Computed values

We ran GGA-PBEsol on HfAg3NaS4 in P-43m (remark: without LO-TO splitting) and found that its highest-frequency Γ mode without LO–TO splitting is 371 cm-1.
We ran HISS on Fe9Ge in C2/m (at 10 GPa) and found that its DOS near EF (about ±0.2 eV) is 0.325 states/eV per atom, its spin polarization ratio near the Fermi energy is -42.12 % and its largest single-site spin moment (m_max) is 2.946 μ_B.